Computed values

1. orthorhombic Be2B2O5 [Imm2], temperature: 300: DFT-r2SCAN lattice contribution to the c-axis thermal conductivity at 300 K from Boltzmann transport theory at the r2SCAN level 52.48 W/m-K
2. orthorhombic GaAl2As3 (gallium aluminum arsenide) [Imm2], temperature: 300: DFT-r2SCAN lattice contribution to the c-axis thermal conductivity at 300 K from Boltzmann transport theory at the r2SCAN level 43.30 W/m-K
3. monoclinic As2Te2Se [P2_1/c], temperature: 300: r²SCAN+rVV10 lattice contribution to the c-axis thermal conductivity at 300 K from Boltzmann transport theory at the r2SCAN level 1.15 W/m-K
4. CeZr7O16 [I-4m2], temperature: 300: DFT-r2SCAN lattice contribution to the c-axis thermal conductivity at 300 K from Boltzmann transport theory at the r2SCAN level 2.33 W/m-K
5. CdZnTeS [Pmm2], temperature: 300: DFT-r2SCAN lattice contribution to the c-axis thermal conductivity at 300 K from Boltzmann transport theory at the r2SCAN level 5.61 W/m-K
6. Bi4CuSnIr7Se11 [R3], temperature: 300: r²SCAN+rVV10 lattice contribution to the c-axis thermal conductivity at 300 K from Boltzmann transport theory at the r2SCAN level 0.76 W/m-K
7. rhombohedral ordered Sn0.5Ge0.5Te [R3m], temperature: 300: DFT-r2SCAN lattice contribution to the c-axis thermal conductivity at 300 K from Boltzmann transport theory at the r2SCAN level 0.93 W/m-K
8. rhombohedral Sm3O4F [R-3m], temperature: 300: DFT-r2SCAN lattice contribution to the c-axis thermal conductivity at 300 K from Boltzmann transport theory at the r2SCAN level 2.78 W/m-K